Sn₂Te₂Se (space group R3̄m) by rVV10 => wavenumber of the lowest-lying optical phonon at the Brillouin zone centre (negative if imaginary) 39.47 cm⁻¹
YWO₄ (space group Cmmm) by PBEsol => wavenumber of the lowest-lying optical phonon at the Brillouin zone centre (negative if imaginary) 31.66 cm⁻¹
Ag2CuAl (space group P4mm) by PBEsol => wavenumber of the lowest-lying optical phonon at the Brillouin zone centre (negative if imaginary) 103.9 cm⁻¹
Ni₂AgSi (space group P4/mmm) by PBEsol => wavenumber of the lowest-lying optical phonon at the Brillouin zone centre (negative if imaginary) 112.5 cm⁻¹
TaMn₄Al₃ (space group P4/mmm) by PBEsol => wavenumber of the lowest-lying optical phonon at the Brillouin zone centre (negative if imaginary) 97.33 cm⁻¹
La₃NiIn₃Ge₂ (space group P6̄2m) by MACE-MPA-0 (machine-learned potential) => wavenumber of the lowest-lying optical phonon at the Brillouin zone centre (negative if imaginary) 70.85 cm⁻¹
CrMo₂CN₂ (space group P6̄m2) by PET-OMat-S (machine-learned potential) => wavenumber of the lowest-lying optical phonon at the Brillouin zone centre (negative if imaginary) 137.5 cm⁻¹
CoPd₂Ni (space group R3m) by EAM (force field) => wavenumber of the lowest-lying optical phonon at the Brillouin zone centre (negative if imaginary) 40.57 cm⁻¹
ZrCu2Ga (space group Fm-3m) by SevenNet-0 (machine-learned potential) => wavenumber of the lowest-lying optical phonon at the Brillouin zone centre (negative if imaginary) 104.2 cm⁻¹
Hf₅PtZn₄ (space group P4/mmm) by PET-OMat-S (machine-learned potential) => wavenumber of the lowest-lying optical phonon at the Brillouin zone centre (negative if imaginary) 43.93 cm⁻¹
La₃GaO (space group P4/mmm) by MACE-MPA-0 (machine-learned potential) (remark: doubtful: it relaxed to a cell whose proportions differ from the given one's by over 8%) => wavenumber of the lowest-lying optical phonon at the Brillouin zone centre (negative if imaginary) 69.30 cm⁻¹
InSnCrF₆ (space group P3) by r²SCAN+rVV10 (remark: doubtful) => wavenumber of the lowest-lying optical phonon at the Brillouin zone centre (negative if imaginary) 33.09 cm⁻¹